Calculations on orthorhombic YAgSSe in Cmm2 with r2SCAN+D3(BJ)-ATM yield a lowest optical phonon at the zone centre (negative if imaginary) of 34.58 cm⁻¹, a mean electronic relative permittivity of 7.529 and a long-wavelength refractive index (mean over directions) of 2.744.
With MACE-MPA-0 (machine-learned potential), we obtain for hexagonal Li5Pt in P-62m a lowest optical phonon at the zone centre (negative if imaginary) of 126.1 cm⁻¹.